non-crystalline InGaZnO4, In atom (with a share of the trapped electrons; neighbours O at 2.19, 2.30, 2.37 and 2.56 Å; nearest metal Zn at 2.87 Å; 2.26 Å from the defect) at an O vacancy holding one H (charge -1; as H on metal; the missing O was bonded to 2 In and 2 Zn; nearest metals Zn at 1.6 Å, Zn at 2.2 Å, In at 2.3 Å, In at 2.6 Å and Zn at 3.1 Å) by LAK ΔSCF on r2SCAN geometries (remark: not checked against measurements; a learned potential made the glass; it may ionize in a larger cell; metals trap two of the electrons, and in HSE06 such forms are almost never as stable as charge +1; includes a lasting rearrangement of the glass; without the cell's charged background, about 0.2 eV higher per unit of positive charge) => core-level In 3d binding-energy shift (relative to its element's mean in the defect-free film) -0.79 eV